[PBEsol on rescaled r²SCAN geometries] CuAl2 [I4/mcm], free-standing 0.8 nm thick (100) film, 8 atomic layers, both faces Al-terminated and cut 1.09 Å above the next Al layer, with 3.5 H atoms/nm² adsorbed in an ordered layer on the top face, 300 K, current along [010] (remark: not checked against measurements): ballistic conductance per unit width for a Fermi level shift of -0.2 eV = 7.19 G₀/nm, ballistic conductance per unit width for a Fermi level shift of -0.1 eV = 7.38 G₀/nm, ballistic conductance per unit width for a Fermi level shift of +0.1 eV = 7.29 G₀/nm, ballistic conductance per unit width for a Fermi level shift of +0.2 eV = 7.45 G₀/nm
[HSE06] monoclinic hafnium oxide [No. 14], Ba–H defect pair (Ba_Hf–H_i), charge 0, spin 1/2, about C1 symmetry, nucleus: Ba with 8 O at 2.39 to 3.22 Å and 1 H at 2.95 Å, part of the defect, 4.43 Å from the atom with the most spin (remark: this charge is never the stable one; the isotropic part lacks core polarization): isotropic ¹³⁷Ba hyperfine coupling a = 85.9 MHz, anisotropic ¹³⁷Ba hyperfine parameter b (A∥ = a + 2b) = 27.1 MHz
[RPBE//rev-vdW-DF2] elementary step SiH4* → SiH3* + H* on the Co/Si-terminated CoSi(100) surface precovered by 0.6 iPr-dad nm⁻², 1.56 nm² cell, iPr-dad: 1,4-diisopropyl-1,4-diazabutadiene (remark: the saddle has no imaginary mode on a rigid slab; the saddle is mainly another motion than the bond's breaking): Ea of the reverse step, with the products adsorbed apart as the reference = 0.44 eV, apparent activation barrier, referenced to the gas-phase reactant = -0.41 eV
[r²SCAN on r²SCAN+rVV10 geometries] ZnSnO3 in the amorphous state, reaction Zn-O + H2O → Zn-OH + H-O of one molecule with one Zn-O bond, at one 1.98 Å bond picked for a low product, with the attacked Zn bonded to 5 O, and the leaving O to 2 Zn and 2 Sn at angles of 94°, 102° and 108° to the bond (remark: barely checked against measurements; a learned potential made the glass; other bonds change too; probably about 0.2 eV too low, to judge by coupled cluster on molecules; the search is unsure in glasses with a metal; the attacked bond doesn't fully break): transition state energy ETS (referenced to the free gas and pristine glass) = 1.33 eV
[ωB97X-V] RuOF4···H2O2 precursor complex on the gas-phase protolysis pathway to RuO(OOH)F3 + HF, multiplicity = 1: Hirshfeld charge of the first reactant fragment = -0.09 e
[HSE06 on r²SCAN geometries] amorphous ternary oxide containing indium and gallium in a mole ratio of 1 to 5, Ga atom (bonded to 4 O; to 5 O without the defect; 2.36 Å from the defect) at an O vacancy with one H 2.9 Å away (charge -1; as H on metal; the missing O was bonded to 4 Ga; the metals nearest to the vacant site are Ga at 1.4 Å, Ga at 1.5 Å, Ga at 2.4 Å, Ga at 3.5 Å and Ga at 3.8 Å) (remark: such values missed their lab check; a learned potential made the glass; metals trap two of the electrons, and in HSE06 such forms are almost never as stable as charge +1): nuclear quadrupole coupling constant C_Q of ⁷¹Ga = -16.5 MHz
[r²SCAN+rVV10] β-Si3N4(10-10) surface with 4.5 NH2 groups and 4.5 NH groups per nm², etch step (*N)SiF3 + HF(g) → *NH + SiF4(g) (HF breaking the last Si-N back bond, with a neighbouring group of the surface as the proton's relay; once the site has reacted with 2 HF; the site also has a dative bond to *NH2), simulation cell of 1.32 nm² (remark: this method missed its lab check on barriers): E_act (adsorbed reactants → TS) = 1.47 eV, energy of the transition state with respect to the infinitely separated reactants = 0.63 eV, transition-state energy relative to the adsorbed products = 1.46 eV, overall energy barrier (largest increase from any state to a subsequent one, including desorption) = 1.47 eV
[ωB97M-V//r²SCAN+rVV10] five-coordinate site of ScF3(100), ligand transfer F* + BCl3 → Cl* + BFCl2, which hands Cl to a top Sc atom (originally bonded to 5 F), surface area of 1.62 nm² per cell (remark: not checked against measurements): energy of the most stable bound state found, relative to the separated reactants = -2.15 eV, ΔE_reaction, most strongly bound state found to noninteracting products = 1.53 eV
[r²SCAN] initially clean Ge(100)-p(2×2) (asymmetric dimers) with 0.8 HBr/nm² added, recoil ejection of Br from the surface, outward normal impulse on an outermost bromine atom bound to 1 surface germanium atom, 1.28 nm² simulation cell at 0 K: bond length d_Br–Ge to the substrate before the impulse = 2.36 angstrom, net Bader charge of the kicked bromine atom prior to recoil = -0.48 e
[RPBE//rev-vdW-DF2] dissociation of adsorbed N2H4 into 2 adsorbed NH2 on Ru(10-15) at a Cp precoverage of 1.8 nm⁻², in-plane cell area 1.69 nm² (remark: any barrier to entering the layer is left out): apparent activation barrier, referenced to the gas-phase reactant = -0.44 eV
[r²SCAN] substitutional fluorine impurity (F_O) in an amorphous oxide of Ga and Zn in the atomic ratio 2:1, charge -1, in the fluoride state with two electrons trapped close by, F neighbours: Ga at 1.91 Å, Zn at 2.06 Å (remark: a learned potential made the glass): maximum harmonic wavenumber ν̃_max of the defect atoms, host held fixed = 417 cm^-1, Bader effective charge of that F = -0.80 e
[r²SCAN] clean Ir(111), recoil ejection of Ir from the surface, recoil at 25° to the outward surface normal, random open azimuth, outermost Ir with 9 Ir-Ir bonds to the surface, 0.76 nm² periodic cell, 0 K: mean length of its Ir–Ir bonds with the surface prior to the kick = 2.70 angstrom, net Bader charge of the kicked iridium atom prior to recoil = -0.06 e, avg. Bader charge (bonded Ir neighbors, pre-kick) = -0.02 e
[TASK on r²SCAN geometries] InAlP2 (P-4m2) with 6.25% Se substitution for P (1.4×10²¹ cm⁻³), periodically doped ordered alloy, neutral impurities, r2SCAN cell parameters from before doping, excluding SOC (remark: the same calculation in HSE06 missed its lab check; the band edge that is followed isn't the host's outermost in this method): computed ΔEg (undoped host, same electron density, jellium background) = -0.070 eV
[PW6B95-D3(BJ)//ωB97X-D3(BJ)] Sn(CH3O)3(CH3)···CH3OH precursor complex on the gas-phase protolysis pathway to Sn(CH3O)4 + CH4, multiplicity = 1 (remark: not checked against measurements): ΔH(298 K) relative to separated reactants = -38.5 kJ mol⁻¹
[HSE06 ΔSCF on r²SCAN+rVV10 geometries] Si0.5Ge0.5(100), with OH on each dimer's Si and H on its Ge, on alternate sides of the row, C atom (in CO; bonded to O, and to Si and Ge of the surface) of reacted CO (inserted into a surface Ge-Si bond), coverage 0.82 per nm² (remark: one random arrangement of the alloy; other products may be lower; less sure, as electrons probably drifted into a level that the hole pulls down): C 1s binding energy (referenced to the vacuum level of the adsorbate-free surface, calibrated to one measured line) = 290.10 eV
[HSE06 on r²SCAN geometries] amorphous oxide with a metal composition of In:Ga:Zn = 1:3:2, Zn atom (bonded to 4 O; 2.14 Å from the defect) at an O vacancy (charge +2; the missing O was bonded to 1 In, 1 Ga and 2 Zn; nearest metals Ga at 2.0 Å, Zn at 2.1 Å, Zn at 2.5 Å, In at 2.7 Å and Ga at 3.5 Å) (remark: such values missed their lab check; a learned potential made the glass; includes a lasting rearrangement of the glass): ⁶⁷Zn quadrupole coupling constant (C_Q) = 30.0 MHz
[LAK on r²SCAN geometries] amorphous oxide with a metal composition of In:Ga:Zn = 1:1:2, H atom (neighbours Zn at 1.61 Å (which has 3 O); nearest O at 2.55 and 2.81 Å; H at 1.59 Å) at two interstitial H from a split H2 (charge 0; as one H on metal and a hydroxyl; the metals nearest to either H are Zn at 1.6 Å, Zn at 2.5 Å, In at 2.6 Å, In at 2.6 Å and In at 2.8 Å) (remark: such values missed their lab check, which had only other elements; a learned potential made the glass): quadrupolar coupling C_Q(²H) = 0.053 MHz, EFG asymmetry parameter η = 0.25
[LDA on r²SCAN+rVV10 geometries] freestanding (100)-oriented ZrO2 thin film 6 cation layers thick, cut from the ferroelectric orthorhombic Pca2_1 phase, c as the polar axis, adsorbate-free 1×2 supercell of area 51 Å² containing 2 Lu_Zr and 1 V_O, dopants in the second cation layer from the surface (remark: the same calculation in r2SCAN+rVV10 missed its lab check; the doped film is only metastable; the doped film is only metastable with the dopants in the middle; includes a rearrangement of a face with the dopants in the middle): segregation energy of Lu from the film's middle, negative if favorable = -0.122 eV per Lu
[RPBE] P substituting for Sc at the coincidence interface of Al3Sc(111) with Ru(0001), one solute atom per 0.87 nm², matched at 3:13 surface cells, rotated by 16.1°, Ru strained by 2.7% and 2.7% (remark: not checked against measurements; an idealized interface, with no sites tried inside the Ru; the solute relaxes over 1 Å off that site): solute binding energy at the most stable site relative to a substitutional site in bulk Al3Sc, negative if bound = -1.71 eV
[r²SCAN] amorphous ternary oxide containing gallium and zinc in a mole ratio of 1 to 5, O atom (bonded to 1 Ga and 3 Zn; 2.80 Å from the defect) at an O vacancy holding two H (charge 0; as two H on metals; the missing O was bonded to 1 Ga and 3 Zn; nearest metals Ga at 1.6 Å, Zn at 2.1 Å, Zn at 2.2 Å, Zn at 3.0 Å and Zn at 3.5 Å) (remark: not checked against measurements; a learned potential made the glass; includes a lasting rearrangement of the glass; with the core hole its sign may differ): initial-state O 1s core-level binding energy shift relative to the O average in the defect-free film = -0.32 eV, ΔEB(O 1s, initial state) with respect to the same site in the defect-free cell = -0.03 eV
[r²SCAN with HSE06 band edges + a hydrogenic model with r²SCAN's band mass] AlGa3P4 [No. 215], S substitutional on P, ordered phase of the alloy, optimal growth conditions for incorporation, chemical potentials of -1.78 eV (S) and -1.05 eV (P) relative to their elemental references (remark: not checked against measurements): E_f(q = 0, EF = E_VBM) = 1.62 eV
[PBEsol on HSE06 geometries] 4H-silicon carbide, Cl–Ti defect pair (Cl_C–Ti_Si), 4H polytype, charge +1, spin 1, on the quasi-cubic site of C and the quasi-cubic site of Si, about Cs symmetry, nucleus: Cl with 3 Si at 2.24 to 2.57 Å and 1 Ti at 2.41 Å, part of the defect, 2.41 Å from the atom with the most spin (remark: the ground state is unsure; the isotropic part lacks core polarization; in a test radical the isotropic part was over 25% off the all-electron value): ³⁵Cl isotropic HFCC = 46.8 MHz, ³⁵Cl dipolar hyperfine constant T (A∥ = a_iso + 2T) = 0.45 MHz
[HISS] molecule of N2 occupying an interstice in an amorphous oxide of In and Zn in the atomic ratio 2:1, mean over sites next to voids (remark: a learned potential made the glass; not checked against measurements; a lower hop is often missed; one hop doesn't show how mobile it is): barrier height of the easiest single hop of N2 to a new site, charge state 0 = 1.23 eV
[LAK on r²SCAN geometries] amorphous ternary oxide containing indium and gallium in a mole ratio of 3 to 1, O atom (bonded to 4 In; 3.41 Å from the defect) at an O vacancy with one H 2.6 Å away (charge -1; as H on metal; the missing O was bonded to 3 In; the metals nearest to the vacant site are In at 1.6 Å, In at 2.2 Å, In at 2.5 Å, In at 2.8 Å and Ga at 3.0 Å) (remark: such values missed their lab check; a learned potential made the glass; it may ionize in a larger cell; metals trap two of the electrons, and in HSE06 such forms are almost never as stable as charge +1): oxygen-17 quadrupolar coupling C_Q = -1.33 MHz